When Cu4Zn4AsP3 in P-43m is calculated with SevenNet-0 (machine-learned potential), the softest optical mode frequency at q = 0 (negative if unstable) is -26.84 1/cm.
Experimentally, GeS (alpha-SnS type, Pnma) has a bulk modulus of 40.7 GPa. We ran r²SCAN on rocksalt GeS in Fm-3m and found that its bulk modulus is 68 GPa.
When KNaPbN2 in P-4m2 (+1.5% uniaxial strain along [110], other dimensions held) is calculated with rev-vdW-DF2 (remark: doubtful), the DOS near EF (about ±0.2 eV) is 0.196 states/eV per atom.
Experiment gives unstrained SnO2 (P42/mnm) an electron mass of 0.3 m_e (density-of-states). When rutile SnO2 (+3% strain along the [001] axis, no transverse cell relaxation) is calculated with PBEsol, the me* is 0.15 m_e.
When RuFeTe4 in P2/m (uniaxially strained by +1% along [010]) is calculated with LDA (remark: without LO-TO splitting), the top zone-centre optical mode is 280 1/cm.
We ran PBE+D3(BJ) on LiZr4N4Cl4 in R-3m and found that its computed bandgap energy is 0.00 eV.
When Al2NP in P-6m2 is calculated with r²SCAN (remark: doubtful: the gap is so narrow that the bands may be inverted), the me* is 0.06 m_e.
We ran PBE on V2WTiO8 in Pm and found that its heat of formation is -2.44 eV/atom.